Computed values

(0 1 0)-oriented Mg1 O3 V1 surface in Cmcm, #63, film thickness 5.1 Å / HSE06 hybrid DFT / largest atomic spin magnetic moment 0.761 μ_B
Cr1 N2 W1 in Cm, #8, Mo on the W site, 1-in-8 replacement / GAM / DOS near EF (about ±0.4 eV) 0.399 states/eV per atom / net magnetic moment of the simulation cell (spin only) 0.061 μ_B / largest atomic spin magnetic moment 3.004 μ_B
Li4NbFe3O12 in P2, Ru substituting for Fe (site 2 of 3), 1 in 6 / r²SCAN+rVV10 (remark: not the ground state) / net magnetic moment of the simulation cell (spin only) 18 μ_B / largest atomic spin magnetic moment 2.375 μ_B
YAgS2 in P2/m, (100) surface, 19.4 Å film / DFT-LDA (remark: doubtful: it includes the strain energy of another functional's geometry) / surface formation energy 0.5 J m-2
TaNiGa in P-6m2 / DFT (PBEsol) / DOS near EF (about ±0.2 eV) 0.756 states/eV per atom / ⟨vF⟩ 2.872 10⁵ m/s / GH 94.34 GPa / Hill-averaged Young's modulus 244.8 GPa / elastic stiffness coefficient c11 344.8 GPa / elastic stiffness coefficient c12 149.2 GPa
Sr4RuFeO8 in Cmmm, neutral O interstitial, 28-atom cell, from the pure elements / HSE06 hybrid DFT (remark: doubtful: it includes the strain energy of another functional's geometry) / formation energy E_f 0.6 eV
CoAg in P-3m1, (10-10) surface, 9.3 Å film / r²SCAN+rVV10 / net magnetization 1.0 μB/atom
(1 0 0)-oriented Au3 Cu4 Rh1 surface in C2/m, #12, film thickness 10.0 Å / N12 / DOS near EF (about ±0.2 eV) 0.358 states/eV per atom
SrCaO2 in I41/amd / HSE06 hybrid DFT / theoretical band gap 5.0 eV
Fr2Na3Br5 in C2/m, (100) surface, 13.2 Å film / HSE06 hybrid DFT / theoretical direct band gap 4.672 eV
Al3 Fe6 Hf1 Zr2 in Immm, #71 / r2SCAN meta-GGA (remark: doubtful: the cells may be in different spin or electronic states, so their differences needn't come from the stated change) / DOS near EF (about ±0.4 eV) 0.943 states/eV per atom / spin polarisation near the Fermi level -43.84 % / largest atomic spin magnetic moment 2.605 μ_B / excess enthalpy over a mechanical mixture of Fm-3m HfFe2Al and Fm-3m ZrFe2Al 1.224 meV/atom
Co1 P1 Sc1 in Pnma, #62 / r²SCAN-L / DOS near EF (about ±0.4 eV) 0.698 states/eV per atom
(0 1 0)-oriented Al2 Sn4 Sr3 surface in C2/m, #12, film thickness 4.5 Å / v2-sregTM / EA 3.5 eV
ordered ZnSe0.125Te0.875 in Pmm2, #25, Al on the Zn site (site 5 of 6), 1-in-16 replacement / DFT (PBEsol) / substitution energy E_sub 1.1 eV
Al2 Mo3 Ti3 in R32, #155 / TM / DOS near EF (about ±0.2 eV) 1.139 states/eV per atom
Cl4 Hg1 In2 Pb1 in C2/m, #12 / DFT (PBEsol) (remark: doubtful: it relaxed to a cell whose proportions differ from the given one's by over 8%) / formation energy -0.8 eV atom⁻¹
(0 1 0)-oriented In6 Mg5 Sr1 surface in Cmmm, #65, film thickness 7.1 Å / DFT-LDA / electron work function 3.7 eV
Ca2AgBiSe4 in P2/m, neutral Bi vacancy, 32-atom cell / r2SCAN meta-GGA (remark: doubtful: the moment doesn't fit the electron count, so bands are partly filled on this k-mesh) / net magnetic moment of the simulation cell (spin only) 1.569 μ_B / largest atomic spin magnetic moment 0.124 μ_B
N2 Sc1 Y1 in Pmm2, #25, S on the N site (site 7 of 8), 1-in-16 replacement / HSE06 hybrid DFT / theoretical max. energy gap near EF 0.782 eV / theoretical energy of the lowest unoccupied state relative to the highest occupied state 0.000 eV
(0 1 0)-oriented C1 Cr1 N2 Ti2 surface in Immm, #71, film thickness 8.3 Å / optB88-vdW / net magnetization 0.4 μB/atom
Au1 In3 Mg12 in P4/mmm, #123, neutral vacancy on the Mg sublattice (site 5 of 5), periodic cell with 32 atoms / r2SCAN meta-GGA (remark: doubtful) / DOS near EF (about ±0.4 eV) 0.418 states/eV per atom
Al2 B2 P3 Sb1 in R3m, #160, neutral Sb antisite on the P site (site 3 of 3), periodic cell with 32 atoms / B1WC / theoretical max. energy gap near EF 1.294 eV / theoretical energy of the lowest unoccupied state relative to the highest occupied state 1.294 eV
ScTiCu4Al2 in P4/mmm, neutral Sc vacancy, 32-atom cell, from the pure elements / PET-OMAD-S (machine-learned potential) / formation energy E_f 2.4 eV
beta-nickel monoaluminide / DFT (PBEsol) / DOS near EF (about ±0.4 eV) 0.435 states/eV per atom
(11-20)-oriented In6 Ni3 Pd1 surface in P3m1, #156, film thickness 8.8 Å / HSE06 hybrid DFT (remark: doubtful) / DOS near EF (about ±0.2 eV) 0.327 states/eV per atom
F5 Ni1 Rb2 in P4/mmm, #123, neutral vacancy on the Rb sublattice, periodic cell with 32 atoms / r2SCAN meta-GGA / net magnetic moment of the simulation cell (spin only) 3 μ_B / largest atomic spin magnetic moment 0.743 μ_B
(1 0 0)-oriented ordered HgSe0.2Te0.8 surface in I-4, #82, film thickness 20.3 Å / r2SCAN meta-GGA / E_vac − E_VBM 5.2 eV
Ca1 Ir2 Nb2 in I4/mmm, #139, Sc on the Nb site, 1-in-10 replacement / r²SCAN+SOC / DOS near EF (about ±0.4 eV) 0.468 states/eV per atom
BaV3O8 in P21/m / PBEsol+DMFT / largest local d moment surviving at long times in the paramagnet 0.934 μ_B / max. instantaneous d moment 1.596 μ_B
Al2 In1 P2 Sb1 in P3m1, #156 / PBEsol+D3 / DOS near EF (about ±0.4 eV) 0.141 states/eV per atom
Ba1 Pd1 Sb2 in P21/m, #11, neutral B interstitial, periodic cell with 32 atoms / r2SCAN meta-GGA / maximum displacement of a host atom from its unrelaxed position 0.980 Å
HfCo6Zn5, (010) film, about 12 Å thick ({110} on the underlying cubic axes) / HISS (remark: doubtful: a missing or small moment may come from starting with too little spin, or none) / DOS near EF (about ±0.2 eV) 0.369 states/eV per atom